Calculated properties

crystal & symmetry & system & theory & remark & smallest-magnitude principal value of the ¹⁷O hyperfine tensor [MHz] & principal component of A(¹⁷O) with the second-largest magnitude [MHz] & oxygen-17 hyperfine interaction tensor eigenvalue farthest from zero [MHz] & core spin-polarisation contribution to A$_{iso}$(¹⁷O) [MHz] \\
\hline
monoclinic HfO2 & P21/c & Fe on Hf's site, charge +2, spin 3, about C1 symmetry, nucleus: O with 1 Fe at 2.04 Å and 3 Hf at 2.11 to 2.22 Å, 2.04 Å from the atom with the most spin & DFT-HSE06 & a lower, rearranged state exists & -8.54 & -8.62 & -17.5 & 2.74 \\
alpha-quartz silicon(IV) oxide & P3$_2$21 & O vacancy paired with a Sn atom occupying a Si lattice site ($\mathrm{V_{O}}$–$\mathrm{Sn_{Si}}$), charge +1, spin 1/2, about C1 symmetry, nucleus: O with 2 Si at 1.62 to 1.63 Å, 3.35 Å from the atom with the most spin & DFT-HSE06 & this charge is never the stable one & -4.88 & -4.89 & -8.92 & 0.84 \\
InGaZnO$_4$ (indium gallium zinc oxide) & P2/m & Zn vacancy paired with a Sn atom occupying an In lattice site ($\mathrm{V_{Zn}}$–$\mathrm{Sn_{In}}$), Ga and Zn ordered in rows, charge 0, spin 1/2, on the In site with 6 O at a mean 2.19 Å, about C1 symmetry, nucleus: O with 1 Ga at 1.89 Å and 1 Zn at 1.99 Å, with the most spin & DFT-HSE06 & this charge is never the stable one & 81.0 & 82.2 & -303 & 110 \\
α-aluminum(III) oxide & - & Sn atom occupying an Al lattice site ($\mathrm{Sn_{Al}}$), charge 0, spin 1/2, about C3 symmetry, nucleus: O with 3 Al at 1.85 to 1.97 Å and 1 Sn at 2.21 Å, 2.21 Å from the atom with the most spin, mean of 3 alike & DFT-HSE06 & this charge is never the stable one & -26.0 & -26.1 & -42.4 & 3.85 \\